1. CuRa$_2$O$_3$ in Cmcm, #63: r2SCAN+U calculated absorption onset relative to the band gap 0.08 eV, Δn at 589 nm 0.139, 589 nm refractive index 2.08
2. Si$_3$F$_{10}$ in P$\bar{1}$, #2: an independent-particle absorption spectrum (r2SCAN, shifted to HSE06's gap) calculated absorption onset relative to the band gap 0.00 eV, Δn at 589 nm 0.340, 589 nm refractive index 1.43
3. ordered AgInTe$_{1.5}$S$_{0.5}$ in C2, #5: an independent-particle absorption spectrum (r2SCAN+rVV10, shifted to HSE06's gap) calculated absorption onset relative to the band gap 0.12 eV, Δn at 589 nm 0.060, 589 nm refractive index 3.34
4. alpha-mercury(I) molybdate in C2/c, #15: an independent-particle absorption spectrum (r2SCAN, shifted to HSE06's gap) calculated absorption onset relative to the band gap 0.15 eV, Δn at 589 nm 0.645, 589 nm refractive index 2.56
5. SnPtSe in R3, #146, gap: HSE06, wavelength: 589, thickness: 500: an independent-particle absorption spectrum (r2SCAN+rVV10, shifted to HSE06's gap) calculated absorption onset relative to the band gap 0.31 eV, 589 nm refractive index 5.10, Δn at 589 nm 0.093
6. B3N2 in I-43d: an independent-particle absorption spectrum (r2SCAN, shifted to HSE06's gap) calculated absorption onset relative to the band gap 0.25 eV, Δn at 589 nm 0.000, 589 nm refractive index 2.27
7. GaGeSe in R$\bar{3}$m, #166: an independent-particle absorption spectrum (r2SCAN+D4, shifted to HSE06's gap) calculated absorption onset relative to the band gap 0.12 eV, Δn at 589 nm 0.022, 589 nm refractive index 3.31
8. Ga$_8$In$_4$Zn$_2$Li$_6$Se$_{12}$S$_5$ in P3m1, #156: an independent-particle absorption spectrum (r2SCAN, shifted to HSE06's gap) calculated absorption onset relative to the band gap 0.30 eV, Δn at 589 nm 0.017, 589 nm refractive index 2.77